crystal  symmetry  method  formation energy [eV per atom]  experiment
Te2Ti  No. 186  LDA  -0.72  Te2Ti (P-3m1): formation enthalpy = -50.9 kcal/mol
Al6AsN5  No. 157  LDA  -1.33  -
AuClRb2  No. 123  PBEsol  -1.02  -
inverse Heusler GaMn2Ni  No. 216  PET-OMat-S (machine-learned potential)  -0.15  -